Q: What does LC-ωPBE-D3(BJ)/SMD//B3LYP-D4 give for the aqueous oxidation of the Si-Si bond of SiF3-SiF3 (a cluster model of silicon) by peracetic acid (3 further explicit waters, etchant at 1 mol/L, multistep oxidation) (remark: this method missed its lab check; in ωB97M-V/SMD it lies below a neighboring minimum, so is no barrier from that side)?
A: The ΔG(separated reactants → H-transfer TS3) at 25 °C is -6.1 kJ/mol.